When Zn4SSe2Te [Pmm2] (+2.4% shear strain between [100] and [010]) is calculated with PET-MAD-S 1.6 (machine-learned potential) (remark: without LO-TO splitting), the highest-frequency Γ mode without LO–TO splitting is 290 cm^-1.

When Cu5Ga [Cmmm] is calculated with HSEsol (remark: without LO-TO splitting), the highest-frequency Γ mode without LO–TO splitting is 234 cm^-1.

We ran MACE-MPA-0 (machine-learned potential) on K2LiNbO4 [I-4] (remark: doubtful: it relaxed to a cell whose proportions differ from the given one's by over 8%; without LO-TO splitting) and found that its highest-frequency Γ mode without LO–TO splitting is 765 cm^-1.

We ran r²SCAN on lead chloride [P21/m] (+1% (100) biaxial strain) (remark: without LO-TO splitting) and found that its highest-frequency Γ mode without LO–TO splitting is 191 cm^-1.

We ran r²SCAN on ordered K0.5Na0.5TlCl2 [P2/m] (using the KNaTl2Br4 cell parameters) (remark: without LO-TO splitting) and found that its highest-frequency Γ mode without LO–TO splitting is 142 cm^-1.

When ScZrBi [I4/mmm] is calculated with PET-OMAD-S (machine-learned potential) (remark: without LO-TO splitting), the highest-frequency Γ mode without LO–TO splitting is 209 cm^-1.

When bromosilane [Cmc21] (under an applied pressure of 4 GPa) is calculated with MACE-MPA-0+D3(BJ) (machine-learned potential) (remark: without LO-TO splitting), the highest-frequency Γ mode without LO–TO splitting is 2219 cm^-1.

When Ga3Ge [Fm-3m] is calculated with PBEsol (remark: without LO-TO splitting), the highest-frequency Γ mode without LO–TO splitting is 116 cm^-1.

We ran PET-OMat-S (machine-learned potential) on NiAu2CuSn2 [Immm] (remark: without LO-TO splitting) and found that its highest-frequency Γ mode without LO–TO splitting is 178 cm^-1.

When Fe3CoB2 [Fmm2] is calculated with PBEsol (remark: without LO-TO splitting), the highest-frequency Γ mode without LO–TO splitting is 581 cm^-1.

We ran r²SCAN on Ag2Bi2S3Se [C2] (on the lattice of Ag2Tl2S3Se) (remark: without LO-TO splitting) and found that its highest-frequency Γ mode without LO–TO splitting is 311 cm^-1.

When ZrAgInAl [Pmmm] is calculated with HSE06 (remark: without LO-TO splitting), the highest-frequency Γ mode without LO–TO splitting is 285 cm^-1.